Formula  Symmetry  Case  Method  Remark  Result
Y7Ga3N2  P2/m  In(Ga) center (12-fold site), 1 in 6  PBEsol  -  substitution energy E_sub -0.15 eV
Mg3MnO4  I4/mmm  (100) surface plane, 10.6 Å film  BEEF-vdW  not the ground state  electron work function 2.46 eV
Cs2RbScF6  Fm-3m  -  HSE06  -  theoretical band gap 8.65 eV
ordered Cd0.5Zn0.5S0.25Se0.75  Amm2  Al(Cd) center, 1 in 8  r²SCAN+rVV10  -  substitution energy E_sub 0.52 eV
ordered Mg0.4Cd0.6S0.2Se0.8  R3m  (11-20) surface plane, 6.3 Å film  LDA  -  E_vac − E_VBM 5.87 eV
Al2Si2O7  P2_1/c  -  rigid-ion Morse (force field)  -  B0 152 GPa
Hf4SSe6Te  P3m1  I substituting for Se (site 6 of 6), 1 in 24  LDA  -  near-Fermi-level density of states (DOS, window half-width ≈ 0.4 eV) 0.223 states/eV per atom
ordered Ga7.5Al4.5Se6S5P  Cm  close pair  M06-SX  -  theoretical largest eigenvalue gap in the neighborhood of the Fermi level 1.551 eV; theoretical energy separation between the highest filled and lowest empty states 1.551 eV